| formula | case | method | remark | result |
|---|---|---|---|---|
| 3-atom cobalt nucleus on clean TiN(111) (Ti-terminated) | lowest form found, unreacted with the surface | RPBE | the same calculation in r2SCAN+rVV10 missed its lab check; the slab's magnetism may be an artefact; its magnetic state differs between methods | binding energy per atom against isolated adatoms (positive if bound) 0.10 eV; energy to detach one atom as an isolated adatom 0.22 eV; energy per atom relative to the bulk metal 0.29 eV; binding energy per atom against free atoms (positive if bound) 4.06 eV |
| a 2-atom Mo cluster on Si(111), with one CH3 on each top Si atom | lowest form found, unreacted with the surface | HSE06+D3(BJ)//r²SCAN+rVV10 | the same calculation in r2SCAN+rVV10 missed its lab check; an atom lies within the surface; includes the cost of raising sunken adatoms to the surface; rests on an intact structure that is metastable against reacting with the surface | binding energy per atom against isolated adatoms (positive if bound) -0.51 eV; energy to detach one atom as an isolated adatom -1.02 eV |